First-principles data

1. Cu₆SiZn [P-6m2, no. 187]: DFT-r2SCAN Zn-site V_zz -0.66 ×10²¹ V/m², quadrupole asymmetry parameter for zinc 0.00, magnitude of the Zn quadrupole coupling constant 1.93 MHz, Zn NQR frequency ν_NQR (highest line) 0.580 MHz, Si-site V_zz -0.45 ×10²¹ V/m², quadrupole asymmetry parameter for silicon 0.00